Simulation summary

When a (1 1 0)-oriented ZrTiPd surface (I4mm) (11.2 Å thick layer) is calculated with DFT-r2SCAN, the density of states within about 0.2 eV of the Fermi level is 0.905 states/eV per atom.

When the (10-10) surface of Au3Cu (P63/mmc) (9.7 Å film) is calculated with WC (remark: doubtful), the density of states within about 0.2 eV of the Fermi level is 0.289 states/eV per atom.

When a (11-20)-oriented SrGa2Si2 surface (P-3m1) (6.3 Å thick layer) is calculated with DFT-HSE06, the density of states within about 0.2 eV of the Fermi level is 0.145 states/eV per atom.

When a slab model of the (001) surface of Pt5Ni4 (approximately 8 Å thick, {210} in cubic notation, with copper replacing the outermost nickel) is calculated with DFT-r2SCAN, the density of states within about 0.2 eV of the Fermi level is 0.985 states/eV per atom, the spin polarisation near the Fermi level is -41.72 % and the largest spin moment on one atom is 0.881 μB.

We ran DFT-PBEsol on a (1 0 0)-oriented IrB2 surface (Pmmn) (7.8 Å thick layer) and found that its density of states within about 0.2 eV of the Fermi level is 0.232 states/eV per atom.

When a (0 1 0)-oriented La6PSb5 surface (C2/m) (13.5 Å thick layer) is calculated with DFT-r2SCAN, the density of states within about 0.2 eV of the Fermi level is 0.213 states/eV per atom.

We ran HSEsol+SOC on a (1 1 0)-oriented LaTa2Ru3 surface (P4/mmm) (6.6 Å thick layer) and found that its density of states within about 0.2 eV of the Fermi level is 0.797 states/eV per atom.

When a (0 0 1)-oriented NiAu6Cu5 surface (Immm) (6.0 Å thick layer) is calculated with HSE03, the density of states within about 0.2 eV of the Fermi level is 0.365 states/eV per atom.

When PrCd2 (P6/mmm) is calculated with DFT-HSE06, the density of states within about 0.2 eV of the Fermi level is 0.517 states/eV per atom, the spin polarisation near the Fermi level is 39.80 % and the largest spin moment on one atom is 2.500 μB.

We ran r2SCAN-L on a free-standing 2D crystal of Ti2SiAsTe2 (P-4m2) (layer count 1) and found that its density of states within about 0.2 eV of the Fermi level is 0.344 states/eV per atom.

When Sc5Bi (Cmmm) is calculated with WC, the density of states within about 0.2 eV of the Fermi level is 1.689 states/eV per atom.

When the (100) surface of SrIn8 (I4/mmm) (9.8 Å film) is calculated with DFT (LDA) (remark: doubtful: the cells may differ in a second way, such as a distortion that only some of them made, so their differences needn't come from the stated change), the density of states within about 0.2 eV of the Fermi level is 0.468 states/eV per atom.

When a slab model of the (010) surface of Sc6Au5Ag (approximately 7 Å thick, {110} in cubic notation, with palladium replacing the outermost gold) is calculated with DFT-r2SCAN (remark: doubtful), the density of states within about 0.2 eV of the Fermi level is 0.585 states/eV per atom.

When a (0 1 0)-oriented Ta5W surface (Cmmm) (20.8 Å thick layer) is calculated with DFT-HSE06, the density of states within about 0.2 eV of the Fermi level is 0.922 states/eV per atom.

When a slab model of the (0001) surface of Ag3Cu (roughly 9 angstroms thick) is calculated with DFT-r2SCAN, the density of states within about 0.2 eV of the Fermi level is 0.202 states/eV per atom.

We ran DFT-HSE06 on the (101) surface of ScHf4Rh5 (P4/mmm) (6.3 Å film) and found that its density of states within about 0.2 eV of the Fermi level is 0.627 states/eV per atom.

When a (1 1 0)-oriented Ta3Ru surface (Fm-3m) (9.0 Å thick layer) is calculated with DFT-PBEsol, the density of states within about 0.2 eV of the Fermi level is 0.983 states/eV per atom.

We ran r2SCAN+rVV10 on Ti2As (I4/mmm) and found that its density of states within about 0.2 eV of the Fermi level is 0.642 states/eV per atom.

When a (0 0 1)-oriented AgCuSb surface (I4/mmm) (12.6 Å thick layer) is calculated with DFT (LDA), the density of states within about 0.2 eV of the Fermi level is 0.393 states/eV per atom.

When BaNiSn2 (R-3m) is calculated with DFT-HSE06, the density of states within about 0.2 eV of the Fermi level is 0.345 states/eV per atom and the mean Fermi velocity is 7.023 10⁵ m/s.

When a (1 1 0)-oriented Mg2AuAg surface (Fm-3m) (11.5 Å thick layer) is calculated with DFT (LDA), the density of states within about 0.2 eV of the Fermi level is 0.365 states/eV per atom.

When a (1 1 0)-oriented HfTi2V2N5 surface (I4/mmm) (6.3 Å thick layer) is calculated with r2SCAN+SOC, the density of states within about 0.2 eV of the Fermi level is 0.648 states/eV per atom.

When LaScPd2Ga2 (P-3m1) is calculated with r2SCAN+SOC, the density of states within about 0.2 eV of the Fermi level is 0.685 states/eV per atom.

When Cu4Al (P2_1/m) is calculated with DFT (LDA), the density of states within about 0.2 eV of the Fermi level is 0.290 states/eV per atom.

When a (0 1 0)-oriented ZrMoSi surface (Pnma) (7.0 Å thick layer) is calculated with vdW-DF-C09, the density of states within about 0.2 eV of the Fermi level is 0.617 states/eV per atom.

We ran DFT-PBEsol on a (0 1 0)-oriented Ir7Rh3 surface (C2/m) (5.7 Å thick layer) and found that its density of states within about 0.2 eV of the Fermi level is 1.363 states/eV per atom.

We ran WC on a slab model of the (100) surface of CaNiPN (roughly 7 angstroms thick, using the ordered phase's crystallographic axes) and found that its density of states within about 0.2 eV of the Fermi level is 0.430 states/eV per atom.

We ran DFT-HSE06 on a (0 1 0)-oriented Zr2Ti2C3 surface (C2/m) (8.1 Å thick layer) and found that its density of states within about 0.2 eV of the Fermi level is 0.431 states/eV per atom.

When a (101) film of TaIr (about 11 Å thick ({210} on the underlying cubic axes), with Co for the outermost Ir) is calculated with DFT (LDA), the density of states within about 0.2 eV of the Fermi level is 0.983 states/eV per atom.

We ran DFT-HSE06 on a (1 1 0)-oriented Co3CuAl4 surface (P4/mmm) (8.0 Å thick layer) and found that its density of states within about 0.2 eV of the Fermi level is 0.274 states/eV per atom.

We ran optB88-vdW on Hf2Nb3C2N3 (C2/m) and found that its density of states within about 0.2 eV of the Fermi level is 0.356 states/eV per atom.

We ran DFT-PBEsol on the (100) surface of ScZr2Au6 (C2/m) (6.5 Å film) and found that its density of states within about 0.2 eV of the Fermi level is 0.760 states/eV per atom.